- product complex of the gas-phase protolysis MoHCp(CO)3 + HI → MoHI(CO)3 + CpH, multiplicity: singlet: r²SCAN-D4//ωB97X-D3(BJ) (remark: not checked against measurements) enthalpy at 298 K relative to the separated reactants 33.7 kJ/mol
- inward nitrogen diffusion at Al3Ti(110) (Al-terminated), N areal density 1.4 nm⁻², from the energetically preferred site in the top 2.15 Å to that 2.15–5 Å below the surface: rev-vdW-DF2 + harmonic transition-state theory (remark: not checked against measurements) log10 of the rate constant in s⁻¹ (200 °C) -3.9, log10 of the rate constant in s⁻¹ (300 °C) -1.0, log10 of the rate constant in s⁻¹ (400 °C) 1.1
- diamond(111), with one H on each top C atom, after replacing 9.1 H per nm² by Cl, removal of one surface atom as CCl(g), 0.88 nm² cell: HSE06//r²SCAN+rVV10 (remark: not checked against measurements; an upper bound) removal energy (at the easiest site found, with any ligands taken from the surface) 8.54 eV
- SiH2Cl2 adsorbed on GaN(10-10) with one OH on each top Ga and one H on each top N, molecular adsorption, coverage 1.01 nm⁻²: r²SCAN+rVV10 (remark: at best metastable, as a reacted form is lower in r2SCAN+rVV10) deformation energy of the surface 1.02 eV, deformation energy of the adsorbate 2.58 eV, interaction energy of the deformed adsorbate and surface -4.45 eV, nonlocal dispersion term of the adsorption energy -0.39 eV, zero-point energy change on adsorption 0.04 eV, highest harmonic wavenumber of the adsorbate 2311 cm-1